Calculations on the reaction O-H* + Ru(chd)(CO)3 → O-Ru(CO)3(chd·H)* (Ru(chd)(CO)3 = tricarbonyl(1,3-cyclohexadiene)ruthenium) at a full inhibitor layer of trimethoxy(propyl)silane (bound by Si(nPr)(OMe)3 + H* → SiC5H13O2* + CH4O; 2.8 per nm²), less one molecule per cell, on amorphous SiO₂ with 4.1×10¹⁴ OH/cm² (1.45 nm² cell, gas at 10 Pa) with transition-state theory on ωB97M-V//r2SCAN+rVV10 (remark: not checked against measurements; one patch of a glass that a learned potential made; the slab has a lower form; with estimated vibrations) yield a lg(k/s⁻¹) for the reaction starting from the adsorbed state, 250 °C of -0.9.